formula & symmetry & case & functional & remark & surface energy per unit area [J m-2] \\
\hline
BaInTeO6 & P312 & (11-20) surface, 5.5 Å film & DFT (LDA) & doubtful: it includes the strain energy of another functional's geometry & 1.0 \\
BaTlSb & P6$_3$mc, No. 186 & (10-10) slab, thickness t = 4.2 Å & HISS & doubtful: it includes the strain energy of another functional's geometry & 0.6 \\
Cu3Si & P63/mmc & (0001) surface, 6.1 Å film & DFT-PBEsol & - & 1.4 \\
HfZr$_2$Zn$_3$ & P4/mmm, No. 123 & (110) slab, thickness t = 11.6 Å & PET-OMat-S (machine-learned potential) & - & 1.6 \\